First-principles data

r2SCAN+rVV10 predicts that Ba2OSe in P4/nmm has an O-p weight at the VB edge of 31 %. r2SCAN+rVV10 gives Ba2GaO3Cl in P4/nmm an O-p weight at the VB edge of 94 %. r2SCAN+rVV10 predicts that scandium oxysulphide (Sc2O2S) in P63/mmc has an O-p weight at the VB edge of 8 %. DFT-r2SCAN predicts that Cs2NiO3 in Cmcm has an O-p weight at the VB edge of 58 %. DFT-r2SCAN gives Sr2ZnO2Cl2 in I4/mmm an O-p weight at the VB edge of 77 %. DFT-r2SCAN gives Ba5Sb2O9Cl2 in R-3m an O-p weight at the VB edge of 96 %. DFT-r2SCAN gives RaBaOSe in P4/nmm an O-p weight at the VB edge of 31 %. DFT-r2SCAN gives BaInO2Cl in P4mm an O-p weight at the VB edge of 93 %. DFT-r2SCAN gives BaSrOSe in P4/nmm an O-p weight at the VB edge of 30 %. DFT-r2SCAN predicts that Rb2Mn3O4 in C2/c has an O-p weight at the VB edge of 39 %. DFT-r2SCAN gives strontium zinc oxysulfide (SrZnOS) in P63mc an O-p weight at the VB edge of 29 %. DFT-r2SCAN gives YNiO3 in Pnma an O-p weight at the VB edge of 57 %.